DFT-LDA predicts that a neutral platinum vacancy defect in cubic Laves phase Pt2Sr (24-atom cell, Pt-rich) has a formation energy E_f of 2.27 eV.
DFT (PBEsol) gives the (100) face of ordered Ta0.5Nb0.5 (Cmmm) (9.8 Å film) a ⟨d_NN⟩ of 2.756 Å, a separation of the film's two opposite outermost atomic planes of 7.892 Å and a smallest interatomic separation of 2.709 Å.
BLYP gives the (11-20) face of Ga3PAsSb (P3m1) (6.1 Å film) (remark: doubtful: it includes the strain energy of another functional's geometry) a surface energy per unit area of 0.36 J m-2.
RPBE gives phosphorus-site arsenic in ordered Al0.25Ga0.75P (P-42m) (under +2.4% of biaxial strain in the (001) plane, 1 in 16) a computed largest energy gap near the Fermi level of 1.406 eV and a computed energy gap between occupied and unoccupied states of 1.406 eV.